Calculated properties

## TlYHgTe₃ (#63)
r²SCAN results
bulk modulus B: 25 GPa